Within PBEsol, tetragonal AsScTe in No. 129 is found to have an elastic constant C33 of 118.8 GPa, an elastic constant C44 of 36.26 GPa, a Poisson's ratio (Hill average) of 0.265, a longitudinal speed of sound in a polycrystal of 4.660 km/s, a transverse speed of sound in a polycrystal of 2.636 km/s and an elastic Debye temperature of 314.6 K.